DFT results

Within r2SCAN+rVV10, the reaction O-H* + MoO2(acac)2 → O-MoO(OH)(acac)2* (MoO2(acac)2 = bis(acetylacetonato)dioxomolybdenum) on amorphous Ta2O5 surface with an OH density of 4.7 nm⁻² (1.27 nm² surface unit cell) (remark: one patch of a glass that a learned potential made; the slab has a lower form) is found to have a length of the new H-O bond in the product of 1.01 Å and a length of the new Mo-O bond in the product of 2.10 Å.